First-principles data

Q: What does r²SCAN give for Ge4ScBi3Te10 [Pm] (+1.5% biaxial strain in the (001) plane)?
A: The longest Bi–neighbour distance in the first coordination sphere is 3.619 Å and the out-of-plane strain ε⊥ for the (001) orientation is -0.711 %.

Q: What does GGA-PBEsol give for CrTiCN [R3m] (+2% biaxial strain in the (0001) plane, other dimensions held) (remark: not the ground state)?
A: The density of electronic states g(E) within roughly 0.2 eV on either side of the Fermi level is 0.666 states/eV per atom, the average Fermi velocity is 2.698 10⁵ m/s, the spin polarization near the Fermi level is 43.32 %, the largest on-site spin moment is 1.925 μB, the energy relative to the unstrained structure is 11.53 meV/atom and the mean in-plane normal stress in the tension-positive convention is 10.88 GPa.